Calculated properties

platinum (Pt), Mg at a substitutional site, 1 out of 27 by r²SCAN => substitution energy -2.72 eV